DFT results

[HSE06+D3] ZrSe2Cl2 [P-1]: theoretical band gap = 2.20 eV
[GGA-PBEsol] Al₆NP₅ [P3m1, #156] (remark: doubtful): static dielectric constant = 13.7
[GGA-PBEsol] Ti3Mo2Al [P4/mmm]: volume = 15.6 Å³ per atom
[DFT-LDA] Zr₂TaNbO₈F₂ [P2, #3], biaxial ε∥ = +0.75%, (001) plane: theoretical band gap = 3.20 eV
[r²SCAN] Mo₂SSe₂Te [Pm, #6], biaxial ε∥ = -1%, (001) plane: theoretical smallest direct gap = 1.399 eV
[GGA-PBEsol] BeZnGe₂N₄ [I-4, #82], pressurized to 3 GPa (remark: without LO-TO splitting): highest zone-center phonon frequency = 759 cm⁻¹
[r2SCAN+rVV10] La2ZnPdO6 [R-3]: mean electron effective mass = 1.42 electron masses
[HSE] BaSi₂ [P4₃32, #212], (111) plane strained biaxially by +2%, remaining dimensions unchanged: lowest optical phonon at the zone centre (negative if imaginary) = 51.97 cm⁻¹
[HSE] Al₃BN₂P₂ [P-4m2, #115], pressurized to 4 GPa: theoretical band gap = 1.06 eV
[GGA-PBEsol] IrCu2 [C2/m]: formation energy = 0.19 eV per atom
[r²SCAN] MgSc₂GeO₆ [P-3m1, #164], biaxial ε∥ = -0.8%, (0001) plane: lattice constant a = 3.184 Å, lattice constant c = 13.55 Å, density = 3.946 g/cm³, mean distance to the nearest neighbour = 1.965 Å, shortest distance from O to its first shell of neighbours = 1.887 Å, longest distance from O to its first shell of neighbours = 2.022 Å
[DFT-LDA] Ga7PAs5Sb [R3m] (remark: doubtful: it includes the strain energy of another functional's geometry): formation energy = -0.29 eV per atom
[rev-vdW-DF2] AuPbBi [F-43m, #216], constrained to the AuSnBi lattice (remark: without LO-TO splitting): highest zone-center phonon frequency = 90 cm⁻¹
[rSCAN] Cs₂NaCdF₆ [Fm-3m, #225], biaxial ε∥ = +3.6%, (001) plane: density of states within about 0.2 eV of the Fermi level = 0.881 states/eV per atom
[DFT-LDA] NbTaSi₂C₄ [P3m1, #156], -2.4% [11-20] uniaxial strain: volume = 11.9 Å³ per atom
[r²SCAN] MgCdSeTe [R3m, #160] (remark: without LO-TO splitting): highest zone-center phonon frequency = 241 cm⁻¹
[SOGGA] Sr2Mg2Ag4AlIn3 [Cm]: theoretical band gap = 0.00 eV
[SevenNet-0 (machine-learned potential)] Cs₄Sn₃PbSb₄ [P3m1, #156] (remark: without LO-TO splitting): highest zone-center phonon frequency = 130 cm⁻¹
[HSE] Sr₃CaS₂O₂ [P4/mmm, #123] (remark: doubtful: the cell and its end members may not have kept one structure): energy of mixing from Sr3CaO4 and Sr3CaS4 in the Pm-3m structure = 281.2 meV/atom
[HSE] Y₃Ga₅O₄ [C2, #5]: formation energy = -1.61 eV per atom
[HSE] InGa₃As₃Sb [Pm, #6], constrained to the InGa₃P₃Sb lattice: theoretical smallest direct gap = 0.553 eV
[HSE] Ca₂NiAuIn₄ [Amm2, #38]: density of states within about 0.4 eV of the Fermi level = 0.315 states/eV per atom, shear modulus (Hill average) = 35.84 GPa, Young's modulus (Hill average) = 89.93 GPa, highest zone-centre vibration of the computed cell = 193.4 cm⁻¹, energy of mixing from CaNiIn2 and CaAuIn2 in the Cmcm structure = 7.439 meV/atom, Poisson's ratio (Hill average) = 0.254
[r²SCAN] IrRhHgGa [F-43m, #216] (remark: without LO-TO splitting): highest zone-center phonon frequency = 176 cm⁻¹
[PET-OMAD-S (machine-learned potential)] In₂Ga₂PAs₃ [R3m, #160], biaxial ε∥ = +3%, (10-10) plane (remark: without LO-TO splitting): highest zone-center phonon frequency = 300 cm⁻¹
[LAK] CaLaTi4Ir6 [I4/mmm]: density of states within about 0.4 eV of the Fermi level = 0.459 states/eV per atom
[r²SCAN] HfTaGe₄ [C2/m, #12]: lowest optical phonon at the zone centre (negative if imaginary) = 106.9 cm⁻¹
[HSE] RuIn₃ [P4₂/mnm, #136]: theoretical smallest direct gap = 1.113 eV
[DFT-LDA] Ti₂W₃S₄Se₆ [P3m1, #156] (remark: doubtful: it includes the strain energy of another functional's geometry): formation energy = -0.74 eV per atom
[HISS+SOC] MoW₂Rh₅ [Amm2, #38]: density of states within about 0.4 eV of the Fermi level = 0.459 states/eV per atom, energy of mixing from Mo3Rh5 and W3Rh5 in the Amm2 structure = -17.55 meV/atom
[PET-OMAD-S (machine-learned potential)] ZnGa₄As₄S [R3m, #160]: bulk modulus = 65 GPa
[r²SCAN] Co₂ZrGe₂ [I4/mmm, #139], biaxial ε∥ = +1.6%, (110) plane: volume = 14.7 Å³ per atom
[r²SCAN] Sr₂HfZrP₄ [P2/m, #10]: elastic Debye temperature = 382.1 K